{"compound": "beta-gallium(III) oxide", "system": "vanadium incorporated on the Ga sublattice, global-minimum configuration found for each charge state", "method": "DFT-r2SCAN", "remark": "not checked against measurements", "lowest principal value of the elastic dipole tensor for q = +2, E_F = E_VBM (positive = expansive) [eV]": 0.5, "middle eigenvalue of the elastic dipole tensor, charge state +2, E_F at the valence band maximum (positive for lattice expansion) [eV]": 2.3, "highest elastic dipole principal value for the defect with charge +2, Fermi level at the top of the valence band (expansion positive) [eV]": 3.1}